Au8Zn2Al3 (Cmmm) | DFT-r2SCAN | N(EF) with SOC: 0.29 per eV per atom
C13H9Cl2N5O2S (P-1) | r2SCAN+rVV10 | E_f: -0.05 eV/atom
Na2NiInF7 (Pnma) | r2SCAN+U | Ni–F nearest-neighbor distance: 1.98 Å | In–F nearest-neighbor distance: 2.06 Å | Na–F nearest-neighbor distance: 2.22 Å
GdCu4Ag (F-43m) | DFT-r2SCAN | NN Cu–Cu separation: 2.49 Å | Cu–Ag nearest-neighbor distance: 2.95 Å | Gd–Cu nearest-neighbor distance: 2.95 Å
La2Au3Zn4In (P-4m2) | DFT-r2SCAN | unscreened Drude ħω_p: 4.68 eV | minimum Drude plasma frequency over polarization directions: 3.18 eV | lowest plasmon energy ħω_pl: 11.49 eV | negative of the ratio of the real to the imaginary part of the permittivity at 633 nm: 0.57 | solar absorptivity of the opaque material: 35 % | light transmittance τv of a 10 nm layer: 34 %
Ba6Bi2SbAt3 (C2/m) | r2SCAN+rVV10 | E_f: -1.52 eV/atom
K3Cd2ZnF9 (P-3m1) | DFT-r2SCAN | calculated energy band gap: 3.96 eV
Ti2FeNiPt2Ga2 (P-4m2) | DFT-r2SCAN | average volume per atom: 14.0 Å^3/atom
Gd3GaN (Pm-3m) | DFT-r2SCAN | reflectance at 450 nm: 45 % | reflectance at 550 nm: 53 % | reflectance at 633 nm: 51 % | reflectance at 650 nm: 51 %
Ho2HgO4 (C2/m) | DFT-r2SCAN (remark: 4f levels left out) | calculated direct-gap volume deformation potential aV: -1.03 eV | bulk modulus: 125 GPa
InTiNbO6 (P-31c) | DFT-r2SCAN | average volume per atom: 11.6 Å^3/atom
SrAlPuO6 (P-31c) | DFT-r2SCAN | Al–O nearest-neighbor distance: 1.92 Å | Pu–O nearest-neighbor distance: 2.00 Å | Sr–O nearest-neighbor distance: 2.52 Å